Calculations on an isolated slab with 6 metal-atom layers built from bulk P21/c ZrO2 in the (111) orientation (gadolinium doping in the second cation plane, 2 Gd in place of Zr plus 1 O vacancy per 49 Å², bare surfaces) with r2SCAN on r2SCAN+rVV10 geometries (remark: the same calculation in r2SCAN+rVV10 missed its lab check) yield a segregation energy relative to the film center (negative if favorable) of -0.584 eV per Gd.